First-principles data

bare Cu(111), reaction Mn(iPr-amd)2 → C16H33MnN4* + H* (by C-H scission; Mn(iPr-amd)2 = bis(N,N'-diisopropylacetamidinato)manganese), 1.48 nm² cell | rev-vdW-DF2//r2SCAN+rVV10 (remark: not checked against measurements) | energy change from isolated reactants to adsorbed products, surface annealed -1.32 eV
clean W(110) surface, reaction [C2H5O]* + HfI4 → I* + [C2H5O]HfI3 at a full inhibitor layer of ethanol (bound by EtOH → C2H5O* + ½ H2; 6.7 per nm²), 1.48 nm² cell, gas at 10 Pa | transition-state theory on rev-vdW-DF2//r2SCAN+rVV10 (remark: not checked against measurements; a lower path may exist; from a constrained structure, not a true saddle; the separated products may be too high; the top may be a constrained point on the way into the layer; with estimated vibrations) | base-10 logarithm of the per-site net rate in s⁻¹ at 150 °C, assuming no competing reactions -11.4 | base-10 logarithm of the per-site net rate in s⁻¹ at 250 °C, assuming no competing reactions -9.6 | base-10 logarithm of the per-site net rate in s⁻¹ at 350 °C, assuming no competing reactions -8.4
methylated amorphous SiO2 as a model for SiOCH, with 2.8 Si–CH3 nm⁻² and 1.4 OH nm⁻², reaction O-H* + Si(OH)(OtBu)3 → O-Si(OH)(OtBu)2* + tBuOH (Si(OH)(OtBu)3 = tris(tert-butoxy)(hydroxy)silane) at a full inhibitor layer of (dimethylamino)trimethylsilane (bound by SiMe3(NMe2) + H* → SiC3H9* + C2H7N; 0.7 per nm²), 1.45 nm² cell, gas at 10 Pa | transition-state theory on ωB97M-V//r2SCAN+rVV10 (remark: not checked against measurements; one patch of a glass that a learned potential made; the slab may have a lower form; with estimated vibrations) | log10 of the rate constant from the adsorbed state in s⁻¹ at 250 °C -7.5
bare Co(0001), reaction MoCl5 → MoCl4* + Cl* at a full inhibitor layer of butanal (bound by butanal → C4H7O* + ½ H2; 6.1 per nm²), less one molecule per cell,, 1.47 nm² cell | optB88-vdW//r2SCAN+rVV10 (remark: not checked against measurements; its electronic state is in doubt; the inhibitors move aside, over an unknown barrier; the reference layer relaxed to a lower form) | ΔE, separated reactants → adsorbed products -1.23 eV